{"formula": "Ge2 Pt3 Si1 Ti3", "sg": "No. 189", "xc": "PET-OMat-S (machine-learned potential)", "elastic constant C44 [GPa]": 78.12, "highest zone-centre vibration of the computed cell [cm⁻¹]": 351.4, "Poisson's ratio (Hill average)": 0.352, "longitudinal speed of sound in a polycrystal [km/s]": 4.806, "transverse speed of sound in a polycrystal [km/s]": 2.298, "elastic Debye temperature [K]": 308.1}